Simulation summary

Within DFT-PBE, intermetallic Ni₃Cu₃Sn₂ [Pm] (under uniaxial strain of -3% in the [100] direction, other dimensions fixed) is found to have an average nearest-neighbor distance of 2.546 angstrom, a smallest first-neighbour distance of copper of 2.517 angstrom and a longest center-to-vertex distance in the Cu coordination polyhedron of 2.793 angstrom.

Within revPBE, ScInO3 [R32] (+2% biaxial strain in the (0001) plane, other dimensions held) is found to have a conduction-band effective mass of 0.35 m0.